{"compound": "clean amorphous Al2O3", "system": "surface Al atom (bonded to 5 O; 2.4 Å below the adsorbate-free surface's top heavy atom) beside reacted acetylacetone (enol) (split into C5H7O2 (on Al) and H (on O)), adsorbate coverage of 0.90 per nm²", "method": "r²SCAN ΔSCF on r²SCAN+rVV10 geometries", "remark": "one small patch, and a learned potential made the glass; other products may be lower", "Al 2p3/2 core-level shift with respect to the substrate line [eV]": 0.04, "initial-state part of BE(Al 2p3/2) − BE(substrate Al 2p3/2) [eV]": -0.04, "final-state term of ΔE_B(Al 2p3/2) relative to the substrate peak [eV]": 0.08}
{"compound": "bare AlN(10-10)", "system": "surface Al atom (bonded to 3 N, and to F of the adsorbate; 0.1 Å above the adsorbate-free surface's top heavy atom) beside reacted hexafluoroacetylacetone (enol) (split into C5H2F5O2 (on Al and N) and F (on Al)), coverage 1.08 per nm²", "method": "r²SCAN ΔSCF on r²SCAN+rVV10 geometries", "remark": "its lab check passed, but had no case like this; other products may be lower", "Al 2p3/2 core-level shift with respect to the substrate line [eV]": -0.07, "initial-state part of BE(Al 2p3/2) − BE(substrate Al 2p3/2) [eV]": -0.50, "final-state term of ΔE_B(Al 2p3/2) relative to the substrate peak [eV]": 0.43}